Computed values

Ra<sub>2</sub>TeH<sub>2</sub> in I4/mmm, No. 139 / PET-MAD-S 1.6 (machine-learned potential) / elastic constant C<sub>44</sub>: 9.27 GPa / polycrystalline Poisson's ratio ν (Hill average): 0.326 / isotropic aggregate V<sub>P</sub>: 2.676 km/s / shear sound speed (polycrystalline): 1.361 km/s / elastic-constant Debye temperature T<sub>D</sub>: 144.9 K
NiPt<sub>9</sub>Sc<sub>2</sub> in P4/mmm, No. 123, titanium substituting for scandium, 1 in 4 / PBEsol+DMFT / largest long-lived d-shell local moment in the paramagnetic state: 0.541 Bohr magnetons / instantaneous d-shell moment (maximum over sites): 1.559 Bohr magnetons
Rh<sub>5</sub>Hf<sub>4</sub>Sc in P4/mmm, No. 123, (110) facet, 6.9 Å film / r2SCAN+SOC / N(E) within ~0.2 eV of E<sub>F</sub>: 0.582 states/eV per atom
HfNb2Se6 in C2/m, sheet, 2 layers / SG4 / N(E) within ~0.2 eV of E<sub>F</sub>: 0.589 states/eV per atom
Ni<sub>4</sub>TiMg<sub>3</sub> in P4/mmm, No. 123, (110) facet, 4.2 Å film / DFT-PBEsol / N(E) within ~0.2 eV of E<sub>F</sub>: 0.863 states/eV per atom
Sc<sub>3</sub>Si<sub>5</sub> in P1, No. 1 / DFT (r2SCAN) / N(E) within ~0.4 eV of E<sub>F</sub>: 0.299 states/eV per atom
Co<sub>3</sub>Ir<sub>5</sub>Ru<sub>4</sub> in P3m1, No. 156, copper substituting for ruthenium (site 1 of 4), 8.33% Cu / DFT-PBEsol / length of lattice vector a: 2.673 Å / unit-cell edge length c: 25.17 Å / ⟨d⟩ from the doped site to its 12 NNs: 2.628 Å / relative variation of the volume per atom: -0.258 %
Cs2NaLiTeSe in I212121 / PET-OMat-S+D3(BJ) (machine-learned potential) / Hill shear modulus: 8.93 GPa / modulus of elasticity (Hill average): 23.02 GPa / maximum zone-centre phonon frequency ω<sub>max</sub> of the modelled cell: 271.9 cm^-1 / mixing enthalpy with respect to P-4m2 Cs<sub>2</sub>NaLiTe<sub>2</sub> and P-4m2 Cs<sub>2</sub>NaLiSe<sub>2</sub>: 10.14 meV/atom / polycrystalline Poisson's ratio ν (Hill average): 0.289 / isotropic aggregate V<sub>P</sub>: 2.702 km/s
AgY<sub>3</sub>Mg<sub>2</sub> in P4/mmm, No. 123, neutral magnesium antisite on the yttrium site (14-fold site), 24-atom cell, from the pure elements / DFT (r2SCAN) / E<sub>form</sub>: 0.33 eV
InPdPtY in P6<sub>3</sub>mc, No. 186, neutral vacancy on the palladium sublattice, 32-atom cell / optB88-vdW / N(E) within ~0.4 eV of E<sub>F</sub>: 0.549 states/eV per atom
Co3Si in P63/mmc, W substituting for Si, 1 in 6 / mBEEF / N(E) within ~0.4 eV of E<sub>F</sub>: 0.890 states/eV per atom
Ga<sub>4</sub>CdO<sub>7</sub> in C2/c, No. 15, mercury substituting for gallium (site 2 of 2), 1 in 8 / DFT (r2SCAN) / net spin magnetisation per cell: 1 Bohr magnetons / maximum spin magnetic moment on a single atom: 0.483 Bohr magnetons
Sc<sub>4</sub>GaC<sub>2</sub>Bi in P-6m2, No. 187, neutral vacancy on the scandium sublattice (site 1 of 2), 32-atom cell, from the pure elements / WC (remark: doubtful: it includes the strain energy of another functional's geometry) / E<sub>form</sub>: 4.86 eV
RuK<sub>2</sub>Br<sub>6</sub> in C2/m, No. 12, neutral vacancy on the bromine sublattice (2-fold site), 36-atom cell / LC-ωPBE / net spin magnetisation per cell: 7 Bohr magnetons / maximum spin magnetic moment on a single atom: 1.807 Bohr magnetons
PdF<sub>3</sub> in R-3c, No. 167, neutral vacancy on the fluorine sublattice, 32-atom cell / DFT (r2SCAN) / average nearest-neighbor outward relaxation at the defect site: -0.091 Å / largest displacement of a host atom: 0.138 Å
SrLa2Sn2 in P4/mbm, (100) surface, 4.5 Å film / DFT (r2SCAN) / E<sub>surf</sub>: 0.91 J/m2